DFT results

According to r2SCAN, Sc substituting for Ta in A15 Ta3Au (space group Pm-3n) (1 in 24) has an energy of substitution of -0.51 eV.
According to SevenNet-l3i5 (machine-learned potential), a Sb-for-Si substitution (4-fold site) in ScPt<sub>2</sub>Si<sub>2</sub> (space group P4/nmm) (1 in 16) has an energy of substitution of 0.78 eV.
According to PET-OMat-S (machine-learned potential), a Bi-for-Sb substitution in Sc<sub>3</sub>Hf<sub>2</sub>Sb<sub>3</sub> (space group P6<sub>3</sub>/mcm) (1 in 12) has an energy of substitution of 0.95 eV.
According to r2SCAN+SOC, Sb substituting for Ge in La3In4Ge (space group I4/mcm) (1 in 4) has an energy of substitution of -1.11 eV.
At the PBEsol level, Pt substituting for Pd in Heusler ScPd2In (space group Fm-3m) (1 in 16) shows an energy of substitution of -0.24 eV.
According to MACE-MPA-0 (machine-learned potential), an Y-for-Te substitution in paratellurite (tellurium(IV) oxide) (1 in 8) has an energy of substitution of -6.32 eV.
At the GAM level, a Nb-for-Hf substitution in ScHfTe<sub>4</sub> (space group P2/m) (1 in 4) (remark: doubtful: it includes the strain energy of another functional's geometry) shows an energy of substitution of 1.16 eV.
At the MACE-MPA-0+D3(BJ) (machine-learned potential) level, a Nb-for-Zn substitution in LN-type zinc tin trioxide (1 in 8) shows an energy of substitution of -0.46 eV.
At the HSE06 level, Ag substituting for Co in Co2AlSi2 (space group P-3m1) (1 in 12) shows an energy of substitution of 2.16 eV.
According to PBEsol, Cu substituting for Ag in PtAg3 (space group Pm-3m) (1 in 24) has an energy of substitution of 0.11 eV.
At the HSE06 level, an Y-for-Sc substitution in ScAu (space group Pm-3m) (1 in 16) shows an energy of substitution of 0.06 eV.
At the HSE06 level, a Cd-for-Al substitution (site 6 of 7) in InAl<sub>7</sub>P<sub>2</sub>As<sub>6</sub> (space group Pm) (1 in 14) (remark: doubtful: it includes the strain energy of another functional's geometry) shows an energy of substitution of 2.01 eV.
At the MACE-MPA-0 (machine-learned potential) level, a Ti-for-Co substitution in Heusler FeCo<sub>2</sub>Ge (space group Fm-3m) (1 in 16) shows an energy of substitution of -0.12 eV.
At the PBEsol level, a Bi-for-Sb substitution (4-fold site) in Y<sub>2</sub>Ni<sub>4</sub>GeSb<sub>3</sub> (space group P-4m2) (1 in 12) shows an energy of substitution of 0.99 eV.
According to PBEsol, a Ga-for-Mn substitution in CsLiMnTe<sub>2</sub> (space group I-4m2) (1 in 5) (remark: not the ground state) has an energy of substitution of -0.35 eV.
At the HSE06 level, a K-for-Sr substitution (site 1 of 2) in Sr<sub>2</sub>Ag<sub>2</sub>SeTeF<sub>2</sub> (space group P4mm) (1 in 8) (remark: doubtful: it includes the strain energy of another functional's geometry) shows an energy of substitution of 2.73 eV.
According to r2SCAN+D3(BJ)-ATM, As substituting for Bi in Bi4Ge3O12 (space group I-43d) (1 in 8) has an energy of substitution of 0.83 eV.
According to PBEsol, a Sn-for-Ga substitution in Ta<sub>2</sub>GaC MAX phase (space group P6<sub>3</sub>/mmc) (1 in 8) has an energy of substitution of 0.63 eV.
At the r2SCAN level, Sn substituting for Bi in Na2YBiTe4 (space group P2/m) (1 in 4) shows an energy of substitution of 0.50 eV.
According to r2SCAN, a C-for-N substitution (site 2 of 3) in Sc<sub>4</sub>In<sub>3</sub>N<sub>7</sub> (space group R3) (1 in 14) has an energy of substitution of 3.81 eV.
According to r2SCAN, Sb substituting for Ge (site 1 of 5) in Sn3Si5C3Ge5 (space group Pm) (1 in 10) has an energy of substitution of 1.17 eV.
At the r2SCAN level, a Si-for-As substitution in In<sub>6</sub>N<sub>2</sub>P<sub>3</sub>As (space group Cm) (1 in 4) shows an energy of substitution of 1.92 eV.
According to PET-OMat-S (machine-learned potential), Pt substituting for Ni in CoPd2Ni (space group Cmmm) (1 in 8) has an energy of substitution of -0.13 eV.
At the MACE-MPA-0 (machine-learned potential) level, a Na-for-Sn substitution in SnS<sub>2</sub> (tin(IV) sulfide) (space group I4<sub>1</sub>/amd) (1 in 8) shows an energy of substitution of 0.95 eV.